DFT results

According to PET-MAD-S 1.6+D3(BJ) (machine-learned potential), HfSnS4 in No. 82 (remark: without LO-TO splitting) has a highest optical phonon frequency at Γ of 381 cm-1. According to r²SCAN, VZn2Ga in P4/mmm (remark: without LO-TO splitting) has a highest optical phonon frequency at Γ of 276 cm-1. According to GGA-PBEsol, La2Ir2Ni in Immm (+4.5% biaxial strain in the (001) plane, other dimensions held) (remark: without LO-TO splitting) has a highest optical phonon frequency at Γ of 177 cm-1. At the PET-OMat-S+D3(BJ) (machine-learned potential) level, CaCdZnTe2Se in No. 5 (remark: without LO-TO splitting) shows a highest optical phonon frequency at Γ of 239 cm-1. According to PET-OMat-S (machine-learned potential), ordered HgGe0.5Si0.5As2 in No. 82 (-2% uniaxial strain along [001]) (remark: without LO-TO splitting) has a highest optical phonon frequency at Γ of 350 cm-1. At the GGA-PBEsol level, AsTe2 in C2/m (+3% shear strain between [001] and [010]) (remark: without LO-TO splitting) shows a highest optical phonon frequency at Γ of 192 cm-1. According to HSE06, GdCuO2 in No. 194 (-1% biaxial strain in the (0001) plane) (remark: without LO-TO splitting) has a highest optical phonon frequency at Γ of 724 cm-1. According to SevenNet-l3i5 (machine-learned potential), SrHfAu2 in No. 123 (on the lattice of SrHfPd2) (remark: without LO-TO splitting) has a highest optical phonon frequency at Γ of 154 cm-1. At the GGA-PBEsol level, TiSi3C4 in No. 156 (at 7.5 GPa) (remark: without LO-TO splitting) shows a highest optical phonon frequency at Γ of 889 cm-1. At the rVV10 level, Ca2AsPS6 in R3 (-0.5% biaxial strain in the (0001) plane) (remark: without LO-TO splitting) shows a highest optical phonon frequency at Γ of 533 cm-1. According to HSE06, AgLi2PS4 in I-42m (+6.75% shear strain between [100] and [001]) (remark: without LO-TO splitting) has a highest optical phonon frequency at Γ of 548 cm-1. At the LDA level, stannite Cu2CdSnS4 in I-42m (at 3 GPa) (remark: without LO-TO splitting) shows a highest optical phonon frequency at Γ of 362 cm-1.